First-principles data

crystal  symmetry  functional  V/N [Å³ per atom]
Ta4Nb4Pt  I4/mmm  DFT-r2SCAN  18
monoclinic La2Rh3Al9  C2/c  DFT-r2SCAN  18
orthorhombic LiCe2N3  Immm  DFT-r2SCAN  15
orthorhombic Y7SbP5  Cmcm  r²SCAN+rVV10  24
tetragonal MnPt6Ge  P4/mmm  DFT-r2SCAN  15
CsNaReH9  Pnma  DFT-r2SCAN  12
tetragonal Cu2CmO4  I41/a  r²SCAN+U  11
triclinic K2Ga2O(PO4)2  P-1  DFT-r2SCAN  15
monoclinic VWP4  Cm  DFT-r2SCAN  14
trigonal Y2AgGa3  P3m1  DFT-r2SCAN  21
PuSbO5  C2/c  DFT-r2SCAN  14
triclinic C9H9NO5S  P-1  r²SCAN+rVV10  9
monoclinic C14H21NO3  P21  r²SCAN+rVV10  8
Ba2LaNpO6  P21/c  DFT-r2SCAN  17
C26H32CaN2O14P2  P-1  r²SCAN+rVV10  9
tetragonal Ba2Ag3InBi4  P-4m2  r²SCAN+rVV10  30